* ScIr/ZnS(001) Schottky junction: r²SCAN interfacial energy 0.11 J/m2
* La(111)–Mo2N(101) interface: r2SCAN+rVV10 film–substrate separation 1.47 Å
* film of SiGe(110) on AlInP2(100) [zincblende (110)]: HSE06 (remark: not checked against measurements) valence band lineup (SiGe measured from AlInP2) 0.98 eV, conduction band lineup (SiGe measured from AlInP2) -0.18 eV
* WSi2(101) with a CuMnAs(110) overlayer: r2SCAN+rVV10 work of separation (WoS) 2.28 J/m2, shortest interfacial contact distance 2.19 Å, work function of CuMnAs minus that of WSi2 -1.03 eV